Computed values

With r²SCAN+rVV10, we obtain for an isolated slab with 5 metal-atom layers built from bulk antipolar Pbca HfO₂ in the (211) orientation (indexed with a = 10.0 Å, b = 5.2 Å, c = 5.0 Å, clean slab biaxially strained by +1.5%) (remark: this method missed its lab check) a Δd_1,2/d_bulk (cation layers counted from the surface, average of both surfaces) of 0.2 % and a Δd_2,3/d_bulk (cation layers counted from the surface, average of both surfaces) of 0.1 %.

With r²SCAN+rVV10, we obtain for a vacuum-separated Hf₀.₅Zr₀.₅O₂ (111) slab containing 5 cation planes and constructed from the non-centrosymmetric orthorhombic structure (space group Pca2_1) (polar axis c, Hf and Zr in alternate planes, with 1 × (O²⁻ added on the positive face and O²⁻ taken off on the negative face) per 45 Å² cell) (remark: not checked against measurements; it may have no barrier to the lower form; only metastable) a relative change in interlayer spacing from the bulk value for cation layers 1 and 2 (layer 1 at the positive face of the polarisation) of 1.3 %, a relative change in interlayer spacing from the bulk value for cation layers 2 and 3 (layer 1 at the positive face of the polarisation) of -0.8 %, a relative change in interlayer spacing from the bulk value for cation layers 3 and 4 (layer 1 at the positive face of the polarisation) of 0.4 % and a relative change in interlayer spacing from the bulk value for cation layers 4 and 5 (layer 1 at the positive face of the polarisation) of -0.3 %.

With r²SCAN+rVV10, we obtain for a vacuum-separated ZrO₂ (011) slab containing 8 cation planes and constructed from the non-centrosymmetric orthorhombic structure (space group Pca2_1) (Ps along c, 1 × (NH₂⁻ on the + face, H⁺ on the − face) adsorbed per cell of area 38 Å²) (remark: not checked against measurements) a relative change in interlayer spacing from the bulk value for cation layers 1 and 2 (layer 1 at the positive face of the polarisation) of -22.9 %, a relative change in interlayer spacing from the bulk value for cation layers 2 and 3 (layer 1 at the positive face of the polarisation) of 11.4 %, a relative change in interlayer spacing from the bulk value for cation layers 3 and 4 (layer 1 at the positive face of the polarisation) of -3.4 %, a relative change in interlayer spacing from the bulk value for cation layers 4 and 5 (layer 1 at the positive face of the polarisation) of 2.7 %, a relative change in interlayer spacing from the bulk value for cation layers 5 and 6 (layer 1 at the positive face of the polarisation) of -2.5 % and a relative change in interlayer spacing from the bulk value for cation layers 6 and 7 (layer 1 at the positive face of the polarisation) of 4.9 %.